Simulation summary

With HSE06, we obtain for Tc on Si's site in β-Si3N4 (P63/m) (charge 0, spin 1/2, about Cs symmetry, nucleus: Si with 4 N at 1.72 to 1.73 Å, 5.32 Å from the atom with the most spin, mean of 2 alike) a N↑ − N↓ in the atom's Voronoi cell of 0.001 electrons and a spin-up minus spin-down p occupation in the atom's PAW sphere of 0.001 electrons.
With HSE06, we obtain for a Ni dopant on an In site in bixbyite In₂O₃ (S6-symmetric In site, charge -1, 2 unpaired electrons) a distance between Ni and its 6 nearest O neighbours of 2.14 Å and a spring constant along the Ni–O axis for each of the 6 nearest O atoms of 0.8 eV/Å².
Calculations on gaseous Te(vinyl) (name: vinyltellurium) with binary-encounter-Bethe (BEB) theory on G0W0 levels//ωB97X-D3(BJ) (remark: not checked against measurements) yield a total electron-impact ionization cross section at 70 eV of 10.9 Å², a total electron-impact ionization cross section at 100 eV of 10.1 Å², a total electron-impact ionization cross section at 200 eV of 7.48 Å², a total electron-impact ionization cross section at 500 eV of 4.17 Å² and a total electron-impact ionization cross section at 1000 eV of 2.48 Å².
Calculations on an atomic H adlayer on the Si-terminated TaSi₂(101̄2) surface (9.8 H atoms/nm²) with r²SCAN+rVV10 on rescaled rev-vdW-DF2 geometries (remark: the same calculation in rev-vdW-DF2 missed its lab check on pure metals; metastable, as a structure with another adatom moved lies lower) yield a mean adsorption energy per adsorbed H atom w.r.t. ½ H₂ in the gas phase, negative if exothermic of -0.26 eV.
Calculations on gaseous NbCl5(NHMe2)⁺ (doublet, in loosely held pieces, cation of: pentachloro(dimethylamine)niobium) with ωB97X-D3(BJ) yield a minimum Nb-Cl distance of 2.220 Å and a niobium–nitrogen distance of 4.613 Å.
With ωB97X-D3(BJ), we obtain for the reactant complex of the gas-phase ligand exchange ScCp2Cl + SiH3N(CH3)2 → Sc(N(CH3)2)Cp2 + SiH3Cl (singlet) a length of the Sc–Cl bond that is cleaved in the reaction of 2.42 Å, a Mayer bond order for the scandium–chlorine bond that undergoes cleavage in the reaction of 0.89, a length of the Si–N bond that is cleaved in the reaction of 1.80 Å, a Mayer bond order for the silicon–nitrogen bond that undergoes cleavage in the reaction of 0.84, a Sc-N bond distance (bond that forms during the reaction) of 2.41 Å and a Mayer bond index of the Sc-N bond that the reaction creates of 0.30.
With r²SCAN with semicore states, we obtain for the 96 O atoms in indium zinc oxide (amorphous, 2 In per 1 Zn) (defect-free, quenched sample 3) (remark: such values missed their lab check; a learned potential made the glass) a mean absolute ¹⁷O NQCC (C_Q) over all O nuclei of 2.61 MHz, a magnitude of the ¹⁷O quadrupole coupling constant C_Q averaged over the 23 atoms with 3 metal nearest neighbors of 3.87 MHz and a magnitude of the ¹⁷O quadrupole coupling constant C_Q averaged over the 72 atoms with 4 metal nearest neighbors of 2.22 MHz.
Calculations on Hf on Al's site next to interstitial H in rhombohedral LaAlO3 (R-3c) (charge 0, atom: Hf with 1 H at 1.88 Å and 6 O at 2.02 to 2.10 Å, part of the defect) with r²SCAN ΔSCF (remark: such values missed their lab check, which had only other elements; the frozen core may make Hf's shifts 10 to 20% too large) yield a ΔE_B(Hf 4f) relative to Hf_Al (q = +1) of -0.44 eV, an initial-state contribution to the Hf 4f core-level shift relative to substitutional Hf on the Al site in charge state +1 of -0.30 eV and a core-hole screening contribution to the Hf 4f binding-energy shift with respect to substitutional Hf_Al with charge +1 of -0.14 eV.
With LAK on r²SCAN geometries, we obtain for a Ga atom (with a share of the trapped electrons; neighbours O at 1.87, 1.95 and 1.97 Å; nearest metal In at 2.65 Å; 1.81 Å from the defect) at an O vacancy holding one H (charge -1; as H on metal; the missing O was bonded to 2 In and 1 Ga; nearest metals In at 1.6 Å, Ga at 1.8 Å, In at 2.2 Å, In at 3.5 Å and In at 3.5 Å) in indium gallium oxide (amorphous, 2 In per 1 Ga) (remark: such values missed their lab check; a learned potential made the glass; it may ionize in a larger cell; metals trap two of the electrons, and in HSE06 such forms are almost never as stable as charge +1) a ⁷¹Ga QCC (C_Q) of 18.8 MHz and an EFG tensor asymmetry of 0.30.
Calculations on a complex of a missing N atom and a Be dopant on an Al site in AlN (charge +1, spin 1/2, about Cs symmetry, nucleus: Al with 4 N at 1.88 to 1.91 Å, 3.11 Å from the atom with the most spin) with r²SCAN on HSE06 geometries yield a ²⁷Al nuclear quadrupole coupling constant (NQCC) of -2.64 MHz and a N↑ − N↓ in the atom's Voronoi cell of 0.003 electrons.
With DD-PBE0 + transition-state theory with r²SCAN prefactors, we obtain for an O vacancy in amorphous In-Ga-Zn oxide (In:Ga:Zn = 3:1:2) (168-atom sample no. 3) (remark: a learned potential made the glass; not checked against measurements; corrected for the glass's own relaxation) a log D_0 (base 10, D_0 in cm²/s) from the Arrhenius relation D = D_0 exp(-E_a/kT), q = +2, 100 to 400 °C of -1.5.
With binary-encounter-Bethe (BEB) theory on G0W0 levels//ωB97X-D3(BJ), we obtain for gaseous GeCl3(NSi2H6) (name: trichloro(disilylamino)germane) (remark: this method missed its lab check) a maximum total electron-impact ionization cross section of 23.2 Å².
With r2SCAN, we obtain for Ag-vacancy-assisted migration of Ag-site Cr in Ag (path: the lowest for long-range travel) an E_m of 0.67 eV.
With r²SCAN on r²SCAN+rVV10 geometries, we obtain for an F atom (bonded to Ti; one of 2 alike) of intact adsorbed TiF4 on Ir(111) slab with a p(2×2) array of O adatoms in threefold fcc positions (¼ monolayer) (coverage 0.98 per nm²) (remark: partly dissociated, with a bond stretched by over 18%; a bond of the surface opens) an atoms-in-molecules (AIM) charge on F in the ground state of -0.63 e, a final-state partial charge on F from Bader analysis, including the charge of the core hole of 0.03 e, a core-hole-induced increase in the adsorbate's Bader electron count (overestimates CT) of 0.48 and a spread of the F 1s initial-state shifts across like atoms (highest minus lowest) of 0.30 eV.
Calculations on an O vacancy (4.4 Å into the monoclinic HfO2(010) from the electrode's outer plane; nearest its centre are Hf at 2.1 Å, Hf at 2.1 Å and Hf at 2.1 Å) in a stack of HfO₂ (monoclinic, (010) orientation) between TiN(001) electrode layers with PBEsol on r²SCAN geometries (remark: atoms' shifts narrowly missed their lab check; one small model of the interface; the stack has a lower, rebuilt form) yield a defect-induced O 1s BE shift without final-state effects (one atom 2.5 Å from the defect center, lower signed value of the 2 site types there) of 0.10 eV, a change in O 1s binding energy on introducing the defect (initial-state model, single atom, higher in value of 2 kinds of site 2.5 Å from the defect centre) of 0.24 eV, a defect-induced ΔE_B(O 1s) (initial state, averaged over 2 atoms 2.7 Å from the defect center) of 0.08 eV, an initial-state O 1s XPS shift produced by the defect at a single atomic site 3.1 Å from its center of -0.05 eV, an initial-state O 1s XPS shift produced by the defect at a single atomic site 3.4 Å from its center of -0.05 eV and a defect-induced ΔE_B(O 1s) (initial state, averaged over 2 atoms 3.5 Å from the defect center) of -0.01 eV.
With r²SCAN on HSE06 geometries, we obtain for a complex of a Ti dopant on a Hf site and a Lu dopant on a Hf site in monoclinic HfO₂ (P2₁/c) (charge 0, spin 1/2, about C1 symmetry, nucleus: O with 1 Ti at 2.08 Å and 2 Hf at 2.23 to 2.27 Å, with the most spin) a ¹⁷O nuclear quadrupole coupling e²Qq/h of -11.3 MHz and a N↑ − N↓ in the atom's Voronoi cell of 0.701 electrons.
With r²SCAN+rVV10, we obtain for the reaction Zn(OH)* + Cl* + H2O(g) → Zn(OH)2* + HCl(g) at a top Zn atom (originally bonded to 4 Cl) on δ-ZnCl2(100) (1.82 nm² cell) (remark: not checked against measurements; a state may be metastable) a reaction energy for uptake of the ligand of 0.46 eV.
Calculations on a complex of a missing O atom and a N dopant on an O site in zircon (O₄SiZr) (charge +2, spin 1/2, about Cs symmetry, nucleus: N with 1 Si at 1.77 Å and 2 Zr at 2.23 to 2.28 Å, part of the defect and with the most spin) with DD-PBE0 on HSE06 geometries yield an isotropic ¹⁴N hfcc of 25.6 MHz, a nitrogen-14 anisotropic hyperfine parameter (A∥ − a)/2 of 39.4 MHz, a quadrupolar coupling constant C_Q for nitrogen-14 of 5.30 MHz and a N↑ − N↓ in the atom's Voronoi cell of 0.875 electrons.
Calculations on Ti(NMe2)4 adsorbed on fluorinated rutile TiO2(110), with 5.2 terminal F and 5.2 bridging F per nm² (coverage 0.87 per nm², intact) with r²SCAN+rVV10 (remark: the gap nearly closes, so it's sensitive to the cell and method; the surface is metastable, as it has a lower form; at best metastable, as a reacted form is lower in r2SCAN+rVV10) yield a net Bader charge of the adsorbate of 0.97 e, an adsorption-induced change in vacuum level, ΔE_vac of -2.60 eV and an absolute Hirshfeld spin moment of the adsorbate of 0.99 Bohr magnetons.
With PBEsol, we obtain for the band of the Al-F stretch of F bonded to Al (the higher in wavenumber of 2 such; one mode per cell) on fluorinated α-Al2O3(1-102), with 8.2 terminal F and 8.2 bridging F per nm² (1.2 nm² cell) (remark: not checked against measurements) a surface-normal component of the infrared intensity per cell of 530 km/mol.
With BEEF-vdW on rev-vdW-DF2 geometries, we obtain for an ordered monolayer of the phosphonic acid C10H6F17O3P (R-PO(OH)2 → RPO3H* + ½ H2, R = 1H,1H,2H,2H-perfluorodecyl) on adsorbate-free θ-phase TaN(0001) with Ta as the top layer (2.69 molecules per nm², 1 per cell) (remark: this kind of calculation missed its lab check; such changes were mostly too negative; a packing that reacted further is lower, so the layer may not last) a ΔΦ of -1.75 eV.
Calculations on a complex of a Sr dopant on a Zr site and a F dopant on an O site in m-O₂Zr (charge 0, spin 1/2, on the O site with 3 Zr at a mean 2.09 Å, about C1 symmetry, nucleus: Zr with 7 O at 2.04 to 2.31 Å, 3.94 Å from the atom with the most spin) with r²SCAN on HSE06 geometries (remark: this charge is never the stable one) yield a N↑ − N↓ in the atom's Voronoi cell of 0.006 electrons.
With rev-vdW-DF2//r²SCAN+rVV10, we obtain for the etch step *ReBr3 + *Br → ReBr4(g) (the Re is an adatom, and takes Br from the terrace) on Re(0001) with 3.8 Br/nm² on the terrace (1.05 nm² cell) (remark: not checked against measurements; other bonds change too; the open-shell product is less sure) a reaction energy to the separated products of 5.76 eV and a desorption energy (E_des) of the gas-phase product of 5.74 eV.
With ωB97M-V//r²SCAN+rVV10, we obtain for the reaction O-H* + Ti(NMe2)4 → O-Ti(NMe2)3* + HNMe2 (first ligand exchange) on GaN(0001):OH/H₂O (3:1 over the surface Ga atoms) (1.05 nm² cell) (remark: not checked against measurements; other bonds change too; the polar slab has an unscreened field) an overall reaction energy, from separated reactants to separated products of -2.74 eV and a reaction energy to the adsorbed product state, referenced to the separated reactants, before desorption of -1.48 eV.